[PBEsol+DMFT] W₃MoCrN₅ (P3m1, trigonal), tantalum dopant on a tungsten site (Ta_W) (site 2 of 3), 1 out of 12: max. long-lived d moment (PM state) = 1.824 μ_B, largest unscreened (instantaneous) d-shell local moment = 2.607 μ_B